Calculated properties

Task: estimate the optB88-vdW//rev-vdW-DF2 result for Ru(CO)(ads) → Ru(ads) + CO(ads) on Ru(0001) (remark: this method puts whole depositions too far uphill).
Answer: energy change of the surface reaction, each species adsorbed on its own -0.22 eV